| formula | symmetry | experiment | theory | remark | result |
|---|---|---|---|---|---|
| ThB₆ | #221 | Debye temperature 530 K (diffraction, x-ray) | r2SCAN | metallic, and in good metals electrons carry most of the heat | carrier thermal conductivity at 300 K according to the Wiedemann–Franz law 110 W/mK; B/G 1.61; longitudinal wave velocity 7.24 km/s; shear-wave speed cs 4.22 km/s; Debye velocity 4.69 km/s; Debye temp. 650 K; minimal lattice thermal conductivity (k_min) 1.9 W/mK |
| LiMnIrO6 | C2 | - | HSE06 | - | theoretical bandgap 0.80 eV |
| Ca₂MgPd₄As₃ | #115 | - | r2SCAN | - | shortest Pd–As bond length 2.42 angstrom; shortest Mg–Pd bond length 2.62 angstrom; shortest Ca–As bond length 3.13 angstrom |
| Li4P2O7 | P-1 | - | r2SCAN | - | 44 component of the elastic stiffness tensor in Voigt notation 33.0 GPa; 55 component of the elastic stiffness tensor in Voigt notation 45.4 GPa; 66 component of the elastic stiffness tensor in Voigt notation 27.2 GPa; 14 component of the elastic stiffness tensor in Voigt notation -11.6 GPa; 15 component of the elastic stiffness tensor in Voigt notation 0.4 GPa; 16 component of the elastic stiffness tensor in Voigt notation 2.8 GPa |